Calculations on intact adsorbed Pt(MeCp)Me3 on clean amorphous InGaZnO4 surface (coverage = 0.86/nm2) with r²SCAN on r²SCAN+rVV10 geometries (remark: one small patch, and a learned potential made the glass) yield a shift of the vacuum level by the adsorbate (relative to the adsorbate-free surface) of -1.07 eV.